Simulation summary

| crystal | symmetry | method | remark | formation enthalpy [eV/atom] |
|---|---|---|---|---|
| SnAgNi₂ | Amm2 | LDA | doubtful: it includes the strain energy of another functional's geometry | -0.01 |